Simulation summary

## rock salt carborundum (No. 225)
GFN1-xTB (tight binding) results
energy relative to the R3m structure: 830.0 meV/atom